DFT results

r2SCAN with HSE06 band edges predicts that antisite S on the O sublattice (S_O) in K3Ge(OH)S3·H2O (P-1, triclinic) (site 2i at 0.4 0.0 0.29, in equilibrium with the phases into which the crystal would decompose) (remark: further charges may be stable) has a formation energy at the VBM for charge state +1 of -0.02 eV and a formation energy at the VBM for charge state 0 of 0.83 eV. r2SCAN with HSE06 band edges predicts that W vacancy in scheelite SrWO4 (I41/a) (in the growth that favours it most) has a formation energy at the VBM for charge state +2 of 1.00 eV, a formation energy at the VBM for charge state +1 of 2.51 eV, a formation energy at the VBM for charge state -1 of 8.56 eV and a formation energy at the VBM for charge state -2 of 12.34 eV. r2SCAN with HSE06 band edges gives a vacant O site (Vac_O) in magnesium chromate (Cmcm, orthorhombic) (site 8f at 0 0.25 0.04, in equilibrium with the phases into which the crystal would decompose) (remark: further charges may be stable) a formation energy at the VBM for charge state 0 of 2.56 eV. r2SCAN with HSE06 band edges predicts that a substitutional O impurity at the N site (O_N) in B1 yttrium mononitride (in the growth that favours it most) (remark: further charges may be stable; Its formation energy is below zero at every Fermi level, so either the crystal takes up this defect in bulk, or a competing phase that would limit it isn't listed) has a formation energy at the VBM for charge state 0 of -0.58 eV. r2SCAN+rVV10 with HSE06 band edges predicts that interstitial In in In7AlAs8 (F-43m) (in the growth that favours it most) (remark: further charges may be stable) has a formation energy at the VBM for charge state +3 of 0.76 eV, a formation energy at the VBM for charge state +2 of 1.23 eV, a formation energy at the VBM for charge state +1 of 1.79 eV and a formation energy at the VBM for charge state 0 of 2.48 eV. r2SCAN with HSE06 band edges predicts that a substitutional Nb impurity at the Hf site (Nb_Hf) in TiHf7O16 (P1, triclinic) (site 1a at 0.48 0.48 0.5, in the growth that favours it most) (remark: further charges may be stable) has a formation energy at the VBM for charge state +1 of -3.39 eV and a formation energy at the VBM for charge state 0 of 0.56 eV. r2SCAN with HSE06 band edges predicts that a substitutional Si impurity at the vanadium site (Si_V) in VZn2BiO6 (P-1, triclinic) (in the growth that favours it most) (remark: further charges may be stable) has a formation energy at the VBM for charge state 0 of 1.69 eV and a formation energy at the VBM for charge state -1 of 2.59 eV. r2SCAN with HSE06 band edges predicts that a vacant Ge site (Vac_Ge) in rutile germanium oxide (in the growth that favours it most) has a formation energy at the VBM for charge state 0 of 8.79 eV, a formation energy at the VBM for charge state -3 of 13.98 eV and a formation energy at the VBM for charge state -4 of 16.48 eV. r2SCAN+rVV10 with HSE06 band edges gives interstitial Cs in CsAgO (I4/mmm) (in the growth that favours it most) a formation energy at the VBM for charge state +1 of -0.31 eV. r2SCAN with HSE06 band edges predicts that a substitutional Cl impurity at the O site (Cl_O) in cerussite (lead carbonate) (site 4c at 0.1 0.25 0.59, in the growth that favours it most) has a formation energy at the VBM for charge state +1 of -0.52 eV. r2SCAN with HSE06 band edges gives Nb on Ti's site in HfTiO4 (P2/c) (in the growth that favours it most) (remark: further charges may be stable) a formation energy at the VBM for charge state +1 of -3.28 eV and a formation energy at the VBM for charge state 0 of 0.78 eV. r2SCAN with HSE06 band edges gives a substitutional Hf impurity at the Ti site (Hf_Ti) in tetragonal perovskite barium titanium oxide (in the growth that favours it most) (remark: By its imaginary polar vibration the perfect crystal would distort at 0 K, and these numbers are for the undistorted form) a formation energy at the VBM for charge state 0 of 0.18 eV. r2SCAN with HSE06 band edges predicts that a substitutional N impurity at the O site (N_O) in TiHf3O8 (P-1, triclinic) (site 2i at 0.04 0.03 0.62, in the growth that favours it most) (remark: further charges may be stable) has a formation energy at the VBM for charge state +2 of -0.15 eV. r2SCAN with HSE06 band edges gives a substitutional N impurity at the O site (N_O) in alpha-PbO2-type stannic oxide (in the growth that favours it most) a formation energy at the VBM for charge state +2 of -0.04 eV. r2SCAN with HSE06 band edges predicts that Cl on O's site in Pb2NbO2(SeO3)2Cl (P21) (site 2a at 0.33 0.51 0.76, in the growth that favours it most) has a formation energy at the VBM for charge state +1 of -0.98 eV. r2SCAN with HSE06 band edges gives antisite Bi on the La sublattice (Bi_La) in BiLaBa2O6 (C2/m, monoclinic) (in the growth that favours it most) (remark: further charges may be stable) a formation energy at the VBM for charge state 0 of 0.05 eV. r2SCAN+rVV10 with HSE06 band edges gives a substitutional Sn impurity at the Bi site (Sn_Bi) in bismuth oxide iodate (Pca21, orthorhombic) (in equilibrium with the phases into which the crystal would decompose) (remark: further charges may be stable) a formation energy at the VBM for charge state +1 of 0.75 eV. r2SCAN with HSE06 band edges gives Fe on Mg's site in Ba3MgTa2O9 (P-3m1) (in the growth that favours it most) (remark: further charges may be stable) a formation energy at the VBM for charge state +4 of -5.43 eV, a formation energy at the VBM for charge state +3 of -5.61 eV and a formation energy at the VBM for charge state 0 of 0.00 eV. r2SCAN with HSE06 band edges gives In on N's site in wurtzite InN (P63mc) (in equilibrium with the phases into which the crystal would decompose) (remark: further charges may be stable) a formation energy at the VBM for charge state +4 of 0.30 eV, a formation energy at the VBM for charge state +3 of 0.90 eV and a formation energy at the VBM for charge state +2 of 1.54 eV. r2SCAN with HSE06 band edges gives a Cu interstitial (Cu_i) in Au2Se4O11 (C2/c, monoclinic) (in equilibrium with the phases into which the crystal would decompose) (remark: further charges may be stable) a formation energy at the VBM for charge state +2 of -0.99 eV and a formation energy at the VBM for charge state +1 of 0.03 eV. r2SCAN with HSE06 band edges predicts that a vacant Ca site (Vac_Ca) in Ti2CaO5 (Pbam, orthorhombic) (in the growth that favours it most) (remark: further charges may be stable) has a formation energy at the VBM for charge state +4 of -0.59 eV and a formation energy at the VBM for charge state +2 of 1.03 eV. r2SCAN with HSE06 band edges gives Nb on Ti's site in LiTiF5 (C2/c) (in the growth that favours it most) (remark: further charges may be stable) a formation energy at the VBM for charge state +1 of -4.27 eV and a formation energy at the VBM for charge state 0 of 1.19 eV. r2SCAN with HSE06 band edges gives Te on As's site in AgAsTeO6 (P-31c) (in equilibrium with the phases into which the crystal would decompose) (remark: further charges may be stable) a formation energy at the VBM for charge state +1 of -0.53 eV and a formation energy at the VBM for charge state -1 of 3.79 eV. r2SCAN with HSE06 band edges predicts that antisite Lu on the vanadium sublattice (Lu_V) in zircon-type lutetium orthovanadate (I41/amd, tetragonal) (in the growth that favours it most) has a formation energy at the VBM for charge state -2 of 9.44 eV.